{"formula": "AuNi2Sn4", "sg": "R-3m, #166", "xc": "r2SCAN", "remark": "not checked against measurements", "open-sheet share of the Fermi surface area [%]": 90, "S_e,closed/S_FS (area ratio, closed electron pockets to total Fermi surface) [%]": 10}